{"formula": "orthorhombic La₂S₃", "sg": "Fddd", "observed": "La2S3 (phase not stated): band gap = 2.8 eV", "xc": "AM05", "calculated bandgap energy [eV]": 2.08}